Computed values

Compound  Case  Functional  Remark  Result
clean Cu(111)  bis(ethylcyclopentadienyl)ruthenium adsorbed on a full inhibitor layer of 1-octanethiol (bound by OctSH → C8H17S* + ½ H2; 6.1 per nm²), less one molecule per cell,, 1.48 nm² surface unit cell  optB88-vdW//r2SCAN+rVV10  not checked against measurements  E$_{ads}$ of the molecule (negative = bound) -0.88 eV
SiMe3(NMe2) adsorbed on Ge(100)-(2×1), with one H on each dimer atom  0.78 intact molecules per nm²  r2SCAN+rVV10  -  minimum non-bonding separation of adsorbate N from surface H 2.23 Å